r²SCAN predicts that the (110) surface of Mg2RhAu (space group P4/mmm) (11.4 Å film) has a density of electronic states g(E) within roughly 0.2 eV on either side of the Fermi level of 0.336 states/eV per atom.